## HfZrO4 (Pc), Al on Zr's site next to interstitial H, polar orthorhombic phase, Hf and Zr in alternate (001) planes, charge -1, spin 1/2, about C1 symmetry, nucleus: H with 1 O at 0.98 Å and 1 Hf at 2.40 Å, part of the defect, 2.73 Å from the atom with the most spin
DD-PBE0 on HSE06 geometries results
remark: this charge is never the stable one
¹H isotropic hyperfine coupling constant: 17.7 MHz
electron–nuclear dipolar coupling A_dip of ¹H (A∥ = A_iso + 2A_dip): 2.00 MHz
Voronoi atomic spin population ρ: 0.009 electrons

## hexagonal lanthanum sesquioxide, Al_La-Hᵢ pair, charge 0, spin 1/2, about C1 symmetry, nucleus: H with 1 O at 0.98 Å and 3 La at 2.69 to 2.92 Å, part of the defect, 2.69 Å from the atom with the most spin
DD-PBE0 on HSE06 geometries results
remark: this charge is never the stable one; the cell is far too small for this state
¹H isotropic hyperfine coupling constant: 0.23 MHz
electron–nuclear dipolar coupling A_dip of ¹H (A∥ = A_iso + 2A_dip): 0.80 MHz
Voronoi atomic spin population ρ: 0.003 electrons

## zircon-type hafnium(IV) silicate, Y_Hf-Hᵢ pair, charge -1, spin 1/2, about C1 symmetry, nucleus: H with 2 Si at 1.87 to 1.97 Å, 4 O at 1.90 to 2.11 Å and 1 Y at 2.71 Å, part of the defect and with the most spin
PBEsol on HSE06 geometries results
remark: this charge is never the stable one
¹H isotropic hyperfine coupling constant: 1079 MHz
electron–nuclear dipolar coupling A_dip of ¹H (A∥ = A_iso + 2A_dip): -4.32 MHz
Voronoi atomic spin population ρ: 0.540 electrons